cleavage of the Si–C bond in Si(CH2SiH3)2F-CH2SiH3 (model cluster for SiC or SiCO) by aqueous F⁻, 3 further explicit waters, etchant at 1 mol/L, associative path | LC-ωPBE-D3(BJ)/SMD//B3LYP-D4 (remark: this method missed its lab check) | effective activation Gibbs energy at 25 °C (maximum rise above the lowest preceding minimum, reactants included) 178.8 kJ mol⁻¹ | log10 k (Eyring, per bond, k in s⁻¹, 25 °C, 1 M etchant) -18.5
gaseous CuCl⁺, doublet, cation of: copper monochloride | ωB97X-D3(BJ) | zero-point energy correction 0.020 eV | harmonic frequency ω_e 329 cm^-1
gas-phase reaction between RuOF4 and BH3 yielding the addition product RuH(BH2O)F4 | r²SCAN-D4 on a saddle from the learned potential OrbMol-v2 (remark: not checked against measurements; DFT didn't confirm this saddle) | E_el(TS) − E_el(separated reactants) for singlet step 1 of 2 -11.3 kJ mol⁻¹ | E_el(TS) − E_el(separated reactants) for singlet step 2 of 2 -42.1 kJ mol⁻¹
4H-silicon carbide, vacant C site next to a N substitutional on C, 4H polytype, charge 0, spin 1/2, on the hexagonal site of C and the quasi-cubic site of C, about Cs symmetry, nucleus: Si with 2 C at 2.01 Å and 3 Si at 2.37 to 2.63 Å, 2.63 Å from the atom with the most spin | PBEsol on HSE06 geometries (remark: the isotropic part lacks core polarization) | isotropic hyperfine interaction with the ²⁹Si nucleus 34.7 MHz | axial spin-dipolar term b of the ²⁹Si A-tensor (A∥ = a_iso + 2b) -7.25 MHz
gaseous Te(SiH3)2, name: bis(silyl)tellurium | binary-encounter-Bethe (BEB) theory on Hartree-Fock orbitals with an ωB97M-V threshold (remark: not checked against measurements) | k_ion (Maxwellian electrons, k_BT = 2 eV) 7.8e-16 m³/s | k_ion (Maxwellian electrons, k_BT = 3 eV) 5.1e-15 m³/s | k_ion (Maxwellian electrons, k_BT = 5 eV) 2.8e-14 m³/s | k_ion (Maxwellian electrons, k_BT = 10 eV) 1.2e-13 m³/s
HfCl4 on OH/H-terminated AlN(10-10), one OH per top Al and one H per top N, coverage 1.08 per nm², intact | ωB97M-V//r²SCAN+rVV10 (remark: not checked against measurements; the surface is metastable, as it has a lower form) | E_ads (negative for stable adsorption) -2.60 eV
OH/H-terminated Si(100)-(2×1) (one of each per dimer, all OH on the same side of the dimer row), Cl atom (bonded to Si of the surface) of reacted ClF3 (split into Cl (on Si) and 3 × F (on Si)), coverage 0.85 per nm² | PBEsol ΔSCF on r²SCAN+rVV10 geometries (remark: not checked against measurements; other products may be lower) | chlorine 2p3/2 core-electron binding energy shift (ΔCEBE) from Cl bonded to 3 F in gaseous ClF3 -8.41 eV
hydroxylated (111) surface of MgO with 13.1 bridging OH nm⁻², reaction OH* + aniline → NHPh* + H2O (surface group's replacement), 0.91 nm² cell | transition-state theory on ωB97M-V//r²SCAN+rVV10 (remark: not checked against measurements; a lower path may exist; the product isn't quite the equation's) | log10 k (s⁻¹) for barrier crossing from the adsorbed state, 100 °C -23.8 | log10 k (s⁻¹) for barrier crossing from the adsorbed state, 200 °C -16.2 | log10 k (s⁻¹) for barrier crossing from the adsorbed state, 300 °C -11.2 | log10 k (s⁻¹) for barrier crossing from the adsorbed state, 400 °C -7.7
InP (F-43m) with 6.25% of the P atoms replaced by Ge (1.2×10²¹ cm⁻³), periodic array of neutral dopants, at the undoped r2SCAN+rVV10 lattice, no spin-orbit coupling | r2SCAN (remark: not checked against measurements; the mass is rough, as the band is strongly mixed) | Fermi-surface band velocity as a fraction of the undoped band's, corrected for folding by the dopant superlattice 1.04
wurtzite GaN (space group P63mc), Mn on Ga's site next to interstitial H, charge +1, Cs symmetry | PBEsol at r²SCAN's lattice | H–N bond length at the defect 1.034 Å | H···A distance (A = nearest acceptor faced by the defect H, here N) 2.525 Å
an adlayer of CN on Ni/Si-terminated NiSi(111), 1.16 nm² cell | r²SCAN+rVV10//rev-vdW-DF2 (remark: not checked against measurements; the surface itself rearranges) | average formation energy ΔE_form per adsorbed species at 8.6 adsorbates/nm², with gaseous CH4, NH3 and H2 as references 2.93 eV | average formation energy ΔE_form per adsorbed species at 10.4 adsorbates/nm², with gaseous CH4, NH3 and H2 as references 3.20 eV
HfO2-on-SiO2 dielectric stack on the (110) surface of silicon, Si atom (bonded to 4 O at 1.59 to 1.63 Å; 2.4 Å into the amorphous SiO2 from the Si/SiO2 interface at the channel's upper face) in a stack | HSE06 ΔSCF (remark: atoms' shifts narrowly missed their lab check; one small model of the interface; the frozen core made Si's shifts 12% too large in test molecules; includes this model's interface dipole) | Si 2p core-electron binding energy shift (ΔCEBE), with the average inside the silicon set to zero 3.65 eV